First-principles data

* substrate-free ultrathin film of anatase-type TiO<sub>2</sub> (parent space group I41/amd, (001) orientation, 8 cation layers), bare: r2SCAN+rVV10 (remark: the same calculation in HSE06 missed its lab check; the k-mesh can miss a band edge) ionisation energy from the bulk band edge (mean of both faces) 7.24 eV
* a free-standing (010) film of 6 cation layers cut from antipolar orthorhombic (Pbca) ZrO2, indexed on a 10.1 × 5.3 × 5.1 Å cell, with 2 H2O taken up on each face per 51 Å² cell: one-shot HSE06 on r2SCAN+rVV10 orbitals and geometries (remark: not checked against measurements; sensitive to the arrangement of H; the k-mesh can miss a band edge) average ionization potential of the two surfaces 7.83 eV, electron affinity referenced to the mean vacuum level of the two surfaces 2.39 eV, calculated bandgap (counting any surface states) 5.44 eV